Calculated properties

MoSnS4, two-dimensional crystal by LDA -> DOS within ~0.2 eV of E_F 0.414 states/eV per atom
TiSiO4 [C2], +0.5% equibiaxial strain in (001) by PBEsol -> longest Ti–neighbour distance in the first coordination sphere 1.803 Å, strain component in the direction normal to (001) -0.547 %